[r2SCAN with HSE06's shift] amorphous 46SnO2–29ZnO–25MgO (mol%) (remark: a learned potential made the glass): refractive index at a wavelength of 633 nm = 1.988
[r2SCAN+rVV10] amorphous 37.9B2O3–62.1CaO (mol%) (remark: a learned potential made the glass): density (d) = 2.700 g/cm³, elastic modulus = 68.5 GPa, average cation coordination number = 4.73, bond length (mean) = 2.027 Å, energy of formation from the elements = -2.97 eV/atom
[r2SCAN meta-GGA] amorphous 90.5In2O3–9.5GeO2 (mol%) (remark: a learned potential made the glass): low-frequency dielectric constant = 15.6
[r2SCAN meta-GGA] amorphous 78.8HfO2–14.5Al2O3–6.7Ta2O5 (mol%) (remark: a learned potential made the glass): low-frequency dielectric constant = 15.9
[r2SCAN+rVV10] amorphous Ge21As13Te45S21 (remark: a learned potential made the glass): density (d) = 4.735 g/cm³, elastic modulus = 21.1 GPa, average coordination number = 2.58, bond length (mean) = 2.528 Å, energy of formation from the elements = -0.0214 eV/atom
[r2SCAN meta-GGA] amorphous Fe73Co15Ta12 (remark: a learned potential made the glass): density (d) = 9.441 g/cm³, average coordination number = 12.8, bond length (mean) = 2.632 Å, energy of formation from the elements = 0.101 eV/atom
[r2SCAN meta-GGA] amorphous Zr0.54La0.46O1.493N0.185 (remark: a learned potential made the glass): low-frequency dielectric constant = 25.9
[r2SCAN meta-GGA] amorphous Si0.72Ca0.28O1.316N0.269 (remark: a learned potential made the glass): low-frequency dielectric constant = 8.19
[r2SCAN with HSE06's shift] amorphous YO1.348N0.101 (remark: a learned potential made the glass): theoretical optical band gap (Tauc) = 3.54 eV, refractive index at a wavelength of 633 nm = 2.038
[r2SCAN meta-GGA] amorphous 65.5ZnO–17Ga2O3–17.5WO3 (mol%) (remark: a learned potential made the glass): low-frequency dielectric constant = 13.7
[r2SCAN+rVV10] amorphous Si65C25O10 (density 2.229 g/cm³) (remark: a learned potential made the glass): elastic modulus = 118 GPa, bond length (mean) = 2.068 Å, energy of formation from the elements = -0.116 eV/atom, hydrostatic stress (compression positive) = -5.6 GPa
[a learned potential] amorphous Ge32Se42.2Te25.8: mass per unit volume = 4.562 g/cm³, atomic number density ρ0 = 30.69 atoms/nm³, average coordination number = 2.672
[r2SCAN+rVV10] amorphous 53.8Ta2O5–26.2HfO2–20TiO2 (mol%) (remark: a learned potential made the glass): density (d) = 7.383 g/cm³, elastic modulus = 97.6 GPa, average cation coordination number = 5.69, bond length (mean) = 1.981 Å, energy of formation from the elements = -3.15 eV/atom
[HSE06 hybrid DFT] amorphous Ge32Ga5Te63 (remark: a learned potential made the glass): theoretical energy gap excluding band tails = 1.26 eV
[r2SCAN with HSE06's shift] amorphous Hf67Ti25Ta8 oxide (remark: a learned potential made the glass): theoretical optical band gap (Tauc) = 4.40 eV, refractive index at a wavelength of 633 nm = 2.153
[r2SCAN+rVV10] amorphous 58HfO2–23SrO–19SiO2 (mol%) (remark: a learned potential made the glass): density (d) = 6.914 g/cm³, elastic modulus = 103 GPa, average cation coordination number = 5.99, bond length (mean) = 2.180 Å, energy of formation from the elements = -3.52 eV/atom
[r2SCAN with HSE06's shift] amorphous Si75H20N5 at 2.348 g/cm³ (remark: a learned potential made the glass; this method failed a lab check: refractive index): refractive index at a wavelength of 633 nm = 3.836
[r2SCAN meta-GGA] amorphous As41Se46S13 (remark: a learned potential made the glass): low-frequency dielectric constant = 10.5
[r2SCAN with HSE06's shift] amorphous 41.8In2O3–34HfO2–24.1SiO2 (mol%) (remark: a learned potential made the glass): refractive index at a wavelength of 633 nm = 1.981
[r2SCAN+rVV10] amorphous Zr53Ta32Nb15 oxide (remark: a learned potential made the glass): density (d) = 6.191 g/cm³, elastic modulus = 112 GPa, average cation coordination number = 6.18, bond length (mean) = 2.065 Å, energy of formation from the elements = -3.33 eV/atom
[r2SCAN+rVV10] amorphous B45C38H17 (density 1.820 g/cm³) (remark: a learned potential made the glass): elastic modulus = 164 GPa, average coordination number = 4.08, bond length (mean) = 1.650 Å, energy of formation from the elements = 0.276 eV/atom, hydrostatic stress (compression positive) = -3.3 GPa
[r2SCAN+rVV10] amorphous Si91Mg9 oxynitride with 77% N (remark: a learned potential made the glass): density (d) = 2.965 g/cm³, elastic modulus = 218 GPa, average cation coordination number = 4.10, bond length (mean) = 1.766 Å, energy of formation from the elements = -1.46 eV/atom
[a learned potential] amorphous Si0.65Ta0.29Y0.06O1.93N0.123: mass per unit volume = 3.842 g/cm³, atomic number density ρ0 = 65.00 atoms/nm³, average cation coordination number = 4.442
[r2SCAN meta-GGA] amorphous Al0.77Si0.23O1.175N0.294 (remark: a learned potential made the glass): low-frequency dielectric constant = 8.27